Simulation summary

* the (101) surface of non-polar orthorhombic (Pbcn) HfO2, with water at a chemical potential of -1.0 eV from a free molecule's energy at 0 K, lowest termination found: r2SCAN+rVV10 (remark: this method missed its lab check) surface energy 1.11 J/m²
* the (011) surface of monoclinic (P21/c) Hf0.5Zr0.5O2, with water at a chemical potential of -1.0 eV from a free molecule's energy at 0 K, lowest termination found: r2SCAN+rVV10 (remark: this method missed its lab check) surface energy 1.09 J/m²
* (100) surface of antipolar orthorhombic (Pbca) ZrO2, long axis a, with water at a chemical potential of -1.5 eV from a free molecule's energy at 0 K, lowest termination found: r2SCAN+rVV10 (remark: this method missed its lab check) surface energy 1.71 J/m²
* the (111) surface of brookite (Pbca) TiO2, long axis a, with water at a chemical potential of -1.5 eV from a free molecule's energy at 0 K, lowest termination found: r2SCAN+rVV10 (remark: not checked against measurements) surface energy 1.22 J/m², water coverage 0 H2O per nm²